Formula & Case & Functional & Remark & E$_{VBM}$ − E$_{VBM}$(wurtzite), aligned at the anions [eV] & ΔCBM vs. wurtzite, anion alignment [eV] \\
\hline
layered hexagonal (held flat) Al0.67Sc0.33N with Ca on 8.33% of the cation sites and O on 8.33% of the anion sites & stress-free, one quasi-random Al28Sc16Ca4N44O4 cell & HSE06 on r²SCAN+rVV10 geometries & not checked against measurements & 1.01 & -0.59 \\
zinc blende Ga$_{0.75}$Sc$_{0.25}$N doped with 4.17% Gd on the cation sites & stress-free, one quasi-random Ga34Sc12Gd2N48 cell & HSE06 on r²SCAN+rVV10 geometries & not checked against measurements; 4f levels left out & -0.08 & -0.21 \\
cubic rocksalt (B1) Ga$_{0.75}$Sc$_{0.25}$N with 8.33% boron substitution on the cation sublattice & stress-free, one quasi-random Ga32Sc12B4N48 cell & HSE06 on r²SCAN+rVV10 geometries & not checked against measurements & -0.22 & -0.04 \\
zinc-blende-type GaN alloyed with Ca and Hf at cation fractions of 25% and 25%, respectively & stress-free, one quasi-random Ga24Ca12Hf12N48 cell & HSE06 on r²SCAN+rVV10 geometries & not checked against measurements & -0.04 & -0.27 \\
cubic rocksalt (B1) Al$_{0.75}$Sc$_{0.25}$N with 4.17% lanthanum substitution on the cation sublattice & stress-free, one quasi-random Al34Sc12La2N48 cell & HSE06 on r²SCAN+rVV10 geometries & not checked against measurements & 1.06 & -0.74 \\
planar-constrained hexagonal h-GaN with 33.3% of the cations replaced by Nd & stress-free, one quasi-random Ga32Nd16N48 cell & HSE06 on r²SCAN+rVV10 geometries & not checked against measurements; 4f levels left out & 0.38 & -0.07 \\
zinc blende ZnO with Ca on 50% of the cation sites & stress-free, one quasi-random Zn24Ca24O48 cell & HSE06 on r²SCAN+rVV10 geometries & not checked against measurements & -0.14 & -0.10 \\
layered hexagonal (held flat) GaN with Gd on 33.3% of the cation sites & stress-free, one quasi-random Ga32Gd16N48 cell & HSE06 on r²SCAN+rVV10 geometries & not checked against measurements; 4f levels left out & 0.61 & -0.09 \\
rock salt Al0.75Sc0.25N with Ca on 12.5% of the cation sites and compensating vacancies on 4.17% of the N sites & stress-free, one quasi-random Al30Sc12Ca6N46 cell & HSE06 on r²SCAN+rVV10 geometries & not checked against measurements & 0.56 & 0.37 \\
vacancy-compensated Ge-doped Al$_{0.75}$Sc$_{0.25}$N in the layered hexagonal phase, kept flat, with 6.25% Ge and 2.08% vacancies per cation site & stress-free, one quasi-random Al32Sc12Ge3N48 cell & HSE06 on r²SCAN+rVV10 geometries & not checked against measurements & 0.42 & -0.20 \\
co-substituted layered hexagonal Al$_{0.67}$Sc$_{0.33}$N (no buckling allowed) with Ti at a cation fraction of 2.08% and C at an anion fraction of 2.08% & stress-free, one quasi-random Al31Sc16TiCN47 cell & HSE06 on r²SCAN+rVV10 geometries & not checked against measurements & 0.95 & -0.62 \\
planar-constrained hexagonal h-Al$_{0.83}$Sc$_{0.17}$N with 4.17% of the cations replaced by Lu & stress-free, one quasi-random Al38Sc8Lu2N48 cell & HSE06 on r²SCAN+rVV10 geometries & not checked against measurements & 1.40 & -0.31 \\
co-substituted layered hexagonal GaN (no buckling allowed) with Be at a cation fraction of 2.08% and O at an anion fraction of 2.08% & stress-free, one quasi-random Ga47BeN47O cell & HSE06 on r²SCAN+rVV10 geometries & not checked against measurements & 0.50 & -0.04 \\
planar-constrained hexagonal h-AlN with 16.7% of the cations replaced by Dy & stress-free, one quasi-random Al40Dy8N48 cell & HSE06 on r²SCAN+rVV10 geometries & not checked against measurements; 4f levels left out & 1.21 & -0.26 \\
zinc blende AlN doped with 16.7% Gd on the cation sites & stress-free, one quasi-random Al40Gd8N48 cell & HSE06 on r²SCAN+rVV10 geometries & not checked against measurements; 4f levels left out & -0.06 & -0.53 \\
layered hexagonal (held flat) Al0.67Sc0.33N with Be on 8.33% of the cation sites and O on 8.33% of the anion sites & stress-free, one quasi-random Al28Sc16Be4N44O4 cell & HSE06 on r²SCAN+rVV10 geometries & not checked against measurements & 1.02 & -0.39 \\